Simulation summary

Within BLYP, Li6P2Te7Se (Pm) is found to have a hole effective mass (harmonic mean over directions) of 0.908 mₑ.
Within rVV10, a two-dimensional crystal of orthorhombic Ga2S3 (Cmc21, #36) (1-layer-thick film) is found to have a hole effective mass (harmonic mean over directions) of 0.777 mₑ.
trigonal AlGeO3 (P-31m, #162) was studied in MS-PBEl, where its hole effective mass (harmonic mean over directions) equals 0.675 mₑ.
rhombohedral V2Mg2CaO8 (R3m, #160) was studied in DFT (PBEsol) (remark: doubtful), where its hole effective mass (harmonic mean over directions) equals 1.800 mₑ.
Within hybrid DFT (HSE06), orthorhombic CaSiO3 (Cmcm, #63) is found to have a hole effective mass (harmonic mean over directions) of 1.058 mₑ, a G_H of 149.8 GPa, an isotropic Young's modulus in the Voigt–Reuss–Hill (VRH) scheme of 363.2 GPa, a ν_VRH of 0.212, a speed of sound (longitudinal, polycrystalline) of 9.955 km s⁻¹ and a transverse wave speed c_T in a polycrystalline solid of 6.016 km s⁻¹. In experiments on CaSiO3 (wollastonite, P-1), the longitudinal speed of sound is 7.48 km/s and the transverse speed of sound is 4.26 km/s.
orthorhombic ordered Ga0.5Al0.5Sb (Pmn21, #31) was studied in DFT (PBEsol), where its hole effective mass (harmonic mean over directions) equals 0.121 mₑ, its G_H equals 29.70 GPa, its isotropic Young's modulus in the Voigt–Reuss–Hill (VRH) scheme equals 75.05 GPa, its ν_VRH equals 0.264 and its estimated Vickers hardness (empirical correlation) equals 4.484 GPa. In the lab, Ga0.5Al0.5Sb (alloy, F-43m) shows a Knoop hardness of 335 kgf/mm² (polycrystal).
tetragonal Cs2GeCl5I (I4mm, #107) was studied in AM05, where its hole effective mass (harmonic mean over directions) equals 1.113 mₑ.
CaSn2Se3 (C2/m) was studied in DFT (r2SCAN), where its hole effective mass (harmonic mean over directions) equals 0.142 mₑ.
Within optB88-vdW, orthorhombic SnPtSe (Pca21, #29) is found to have a hole effective mass (harmonic mean over directions) of 0.390 mₑ.
monoclinic SnNbTaO6 (C2, #5) was studied in DFT (r2SCAN), where its hole effective mass (harmonic mean over directions) equals 1.057 mₑ and its excess enthalpy over a mechanical mixture of C2/c Ta2SnO6 and C2/c Nb2SnO6 equals 0.584 meV/atom.
Sr4Zn3HgO8 (R-3m) was studied in DFT (PBEsol), where its hole effective mass (harmonic mean over directions) equals 1.286 mₑ and its excess enthalpy over a mechanical mixture of R-3m SrZnO2 and R-3m SrHgO2 equals 6.850 meV/atom.
Ba2Mg2AsPH2 (P31m) was studied in GLLB-SC, where its hole effective mass (harmonic mean over directions) equals 0.728 mₑ.
monoclinic ordered Li3Ba2Ta0.5Nb0.5N4 (C2, #5) was studied in MS0, where its hole effective mass (harmonic mean over directions) equals 1.756 mₑ.
triclinic SnLi2S2O (P1, #1) was studied in DFT (PBEsol), where its hole effective mass (harmonic mean over directions) equals 1.150 mₑ and its excess enthalpy over a mechanical mixture of Cmc21 Li2SnO3 and Cmc21 Li2SnS3 equals 23.85 meV/atom.
Within DFT (r2SCAN), tetragonal CdCsAs (P4/nmm, #129) is found to have a hole effective mass (harmonic mean over directions) of 0.463 mₑ.
A sheet of CaTlI3 (P21/m) (2 layers) was studied in r2SCAN+rVV10, where its hole effective mass (harmonic mean over directions) equals 1.351 mₑ.
Within mBJ, orthorhombic Y2SrO4 (Cmcm, #63) (remark: doubtful) is found to have a hole effective mass (harmonic mean over directions) of 1.843 mₑ.
Al2Se3 (Cmc21) was studied in rVV10, where its hole effective mass (harmonic mean over directions) equals 0.516 mₑ, its G_H equals 18.44 GPa, its isotropic Young's modulus in the Voigt–Reuss–Hill (VRH) scheme equals 47.59 GPa and its ν_VRH equals 0.290.
scheelite VLuO4 was studied in LAK, where its hole effective mass (harmonic mean over directions) equals 2.197 mₑ.
rhombohedral InRbS2 (R-3m, #166) was studied in DFT (PBEsol) (remark: doubtful), where its hole effective mass (harmonic mean over directions) equals 0.658 mₑ.
monoclinic ordered Cs0.5Rb1.5CdPb (Pm, #6) was studied in EV93, where its hole effective mass (harmonic mean over directions) equals 1.266 mₑ.
ZrSn3S7Se (Pm) was studied in HLE17 (remark: doubtful), where its hole effective mass (harmonic mean over directions) equals 0.571 mₑ.
Within DFT (r2SCAN), monoclinic ordered BaGeAs0.5P1.5 (C2, #5) is found to have a hole effective mass (harmonic mean over directions) of 0.376 mₑ, a G_H of 23.82 GPa, an isotropic Young's modulus in the Voigt–Reuss–Hill (VRH) scheme of 61.57 GPa, an excess enthalpy over a mechanical mixture of I-42d BaGeP2 and I-42d BaGeAs2 of 1.822 meV/atom, a ν_VRH of 0.292 and a speed of sound (longitudinal, polycrystalline) of 4.205 km s⁻¹.
orthorhombic Hf2AgLiSc2Se8 (Imm2, #44) was studied in DFT (PBEsol), where its hole effective mass (harmonic mean over directions) equals 0.309 mₑ and its excess enthalpy over a mechanical mixture of Imma ScLiHfSe4 and Imma ScAgHfSe4 equals 0.421 meV/atom.
Within DFT (PBEsol), monoclinic Ge3SSeTe (Cm, #8) (remark: doubtful: the gap is so narrow that the bands may be inverted) is found to have a hole effective mass (harmonic mean over directions) of 0.069 mₑ.
MgTl2SiTeSe3 (Cm) was studied in DFT (PBEsol), where its hole effective mass (harmonic mean over directions) equals 0.417 mₑ, its G_H equals 13.23 GPa, its isotropic Young's modulus in the Voigt–Reuss–Hill (VRH) scheme equals 34.13 GPa, its highest Γ-point phonon frequency of the simulation cell equals 395.4 cm⁻¹, its excess enthalpy over a mechanical mixture of I-42m MgTl2SiTe4 and I-42m MgTl2SiSe4 equals 5.551 meV/atom and its ν_VRH equals 0.290.
monoclinic ordered In0.5Ga0.5S (P21/m, #11) was studied in DFT (r2SCAN), where its hole effective mass (harmonic mean over directions) equals 0.753 mₑ.
Within DFT (r2SCAN), monoclinic ordered In0.1Ga0.1Al0.8As0.8Sb0.2 (C2, #5) (remark: doubtful) is found to have a hole effective mass (harmonic mean over directions) of 0.368 mₑ.
Sn4PtS3Se7 (Cm) was studied in r2SCAN+rVV10 (remark: doubtful: differences from other cells or methods may come from unequal k-meshes, smearings or other settings), where its hole effective mass (harmonic mean over directions) equals 0.652 mₑ.
Within rev-vdW-DF2, a two-dimensional crystal of hexagonal ordered GaTe0.5Se0.5 (P63mc, #186) (thickness of 2 layers) is found to have a hole effective mass (harmonic mean over directions) of 0.205 mₑ.
Within EV93, monoclinic Se4TeO (C2, #5) is found to have a hole effective mass (harmonic mean over directions) of 0.480 mₑ and a median photon energy of the optical transitions of 2.916 eV.
Within DFT (r2SCAN), trigonal Cd6K3Rb3AsP5 (P31m, #157) is found to have a hole effective mass (harmonic mean over directions) of 0.121 mₑ and an excess enthalpy over a mechanical mixture of P-3m1 RbKCd2P2 and P-3m1 RbKCd2As2 of 0.794 meV/atom.